With HSE06, we obtain for the (010) surface of orthorhombic SrPbO3 (Pnma) (ending in SrO over O, from the bulk band edges) an electron affinity of 3.7 eV.
With HSE06, we obtain for the (010) surface plane of Pd$_2$Se$_3$ (Cmcm, orthorhombic) (2 Se termination above Se, from the bulk band edges) an electron affinity of 4.5 eV.
Calculations on the (10$\bar{1}$1) surface plane of BaCa$_2$Sb$_2$ (P$\bar{3}$m1, trigonal) (Ca termination above Sb, from the bulk band edges) with r²SCAN+rVV10 yield an electron affinity of 2.1 eV.
With HSE06, we obtain for the (10$\bar{1}$0) surface plane of 2H-barium nickelate (Ba termination above O, from the bulk band edges) an electron affinity of 2.0 eV.
Calculations on the (100) surface plane of Ge$_2$HfO$_6$ (C2/c, monoclinic) (O termination above O and Ge, from the bulk band edges) with HSE06 yield an electron affinity of 3.4 eV.
Calculations on the (111) surface plane of fluorite hafnium oxide (O termination above Hf, from the bulk band edges) with HSE06 yield an electron affinity of 2.4 eV. As measured, HfO2 (phase not stated) has an electron affinity of 2.5 eV.
Calculations on the (011) surface plane of MgS$_4$Zn$_3$ (Pm, monoclinic) (MgZnS$_2$ termination above Zn$_2$S$_2$, from the bulk band edges) with HSE06 yield an electron affinity of 3.0 eV.
With r2SCAN, we obtain for the (010) surface plane of BKLi$_2$O$_3$ (Pnma, orthorhombic) (Li termination above O, from the bulk band edges) an electron affinity of 0.1 eV.
Calculations on the (10$\bar{1}$2) surface plane of Mg$_2$O$_3$Zn (P$\bar{3}$m1, trigonal) (Mg2O3Zn termination above Mg2O3Zn, from the bulk band edges) with r2SCAN yield an electron affinity of 1.4 eV.
With r2SCAN, we obtain for the (01-1) surface of SrBi2B4O10 (P-1) (ending in O over O and Bi, from the bulk band edges) an electron affinity of 2.4 eV.
With r2SCAN, we obtain for the (001) surface plane of zinc diarsenide (ZnAs$_2$) (P2$_1$/c, monoclinic) (ZnAs termination above ZnAs and 2 As, from the bulk band edges) an electron affinity of 4.1 eV.
Calculations on the (110) surface plane of pyrite-type palladium(II) fluoride (a half layer of Pd$_2$F$_2$ termination above F, from the bulk band edges) with HSE06 yield an electron affinity of 5.6 eV.
With r²SCAN+U, we obtain for the (100) surface plane of BiMnO$_5$V (P$\bar{1}$, triclinic) (BiO termination above O, from the bulk band edges) an electron affinity of 2.9 eV.
Calculations on the (001) surface plane of Cd$_5$S$_4$Te (I$\bar{4}$m2, tetragonal) (a half layer of Cd termination above S, Cd, S, Cd, S, Cd and S, from the bulk band edges) with r²SCAN+rVV10 yield an electron affinity of 4.5 eV.
Calculations on the (20$\bar{1}$) surface plane of P$_3$Sr (C2/m, monoclinic) (Sr termination above Sr and 6 P, from the bulk band edges) with r2SCAN yield an electron affinity of 2.3 eV.
Calculations on the (101) surface plane of melilite-type Na$_2$O$_7$V$_2$Zn (O (out of 3 O) termination above Na, 2 O (out of 3 O) and V, from the bulk band edges) with r2SCAN yield an electron affinity of 3.6 eV.